Computed values

Within B2GP-PLYP-D3(BJ)//ωB97X-D3(BJ), the gas-phase dissociation SnCl2(OMe2) → SnCl2 + Me2O (remark: not checked against measurements) is found to have an energy required to break the bond at T = 0 K of 0.78 eV.
the gas-phase dissociation GeH3(SiMe3) → GeH3 + SiMe3 was studied in B2GP-PLYP-D3(BJ)//ωB97X-D3(BJ) (remark: not checked against measurements), where its energy required to break the bond at T = 0 K equals 3.27 eV.
the gas-phase bond fission of ClOF yielding ClO + F was studied in B2GP-PLYP-D3(BJ)//ωB97X-D3(BJ) (remark: not checked against measurements), where its energy required to break the bond at T = 0 K equals 1.52 eV.
Within B2GP-PLYP-D3(BJ)//ωB97X-D3(BJ), the gas-phase dissociation Ru(NMe2)2 → Ru(NMe2) + NMe2 (remark: not checked against measurements) is found to have an energy required to break the bond at T = 0 K of 3.03 eV.
the gas-phase dissociation TiF2Cl → TiF2 + Cl was studied in CCSD(T)//ωB97X-D3(BJ) (remark: not checked against measurements), where its energy required to break the bond at T = 0 K equals 4.88 eV.
the ZrCl(NH2)2 + NH2 dissociation channel of the isolated ZrCl(NH2)3 molecule was studied in r2SCAN-D4//ωB97X-D3(BJ) (remark: not checked against measurements), where its energy required to break the bond at T = 0 K equals 4.06 eV.
the InH2 + NH2 dissociation channel of the isolated InH2(NH2) molecule was studied in r2SCAN-D4//ωB97X-D3(BJ) (remark: not checked against measurements), where its energy required to break the bond at T = 0 K equals 3.08 eV.
the gas-phase dissociation BMe(OiPr) → BMe + OiPr was studied in r2SCAN-D4//ωB97X-D3(BJ) (remark: not checked against measurements), where its energy required to break the bond at T = 0 K equals 4.96 eV.
the gas-phase dissociation Ge(O)Me2 → GeMe2 + O was studied in B2GP-PLYP-D3(BJ)//ωB97X-D3(BJ) (remark: not checked against measurements; a structure keeps a stray imaginary mode), where its energy required to break the bond at T = 0 K equals 4.83 eV.
the gas-phase dissociation tmeda → CH3NCH2CH2N(CH3)2 + CH3 (parent molecule: tetramethylethylenediamine) was studied in PBE0-D3(BJ)//ωB97X-D3(BJ) (remark: not checked against measurements), where its energy required to break the bond at T = 0 K equals 3.12 eV.
Within PBE0-D3(BJ)//ωB97X-D3(BJ), the gas-phase dissociation InMe2(NMe3) → InMe(NMe3) + CH3 (remark: not checked against measurements) is found to have an energy required to break the bond at T = 0 K of 1.28 eV.
the gas-phase bond fission of SiClBr2I yielding SiBr2I + Cl was studied in r2SCAN-D4//ωB97X-D3(BJ) (remark: not checked against measurements), where its energy required to break the bond at T = 0 K equals 4.28 eV.
Within B2GP-PLYP-D3(BJ)//ωB97X-D3(BJ), the gas-phase bond fission of WOF4 yielding WOF3 + F (remark: not checked against measurements) is found to have an energy required to break the bond at T = 0 K of 5.59 eV.
Within CCSD(T)//ωB97X-D3(BJ), the gas-phase dissociation SiH2(SiMe3) → SiH(SiMe3) + H (remark: not checked against measurements) is found to have an energy required to break the bond at T = 0 K of 3.11 eV.
Within r2SCAN-D4//ωB97X-D3(BJ), the gas-phase dissociation GeMe3(OAc) → GeMe3 + OAc (remark: not checked against measurements) is found to have an energy required to break the bond at T = 0 K of 4.04 eV.
Within PBE0-D3(BJ)//ωB97X-D3(BJ), the gas-phase bond fission of SnF(OH)2 yielding Sn(OH)2 + F (remark: not checked against measurements) is found to have an energy required to break the bond at T = 0 K of 2.88 eV.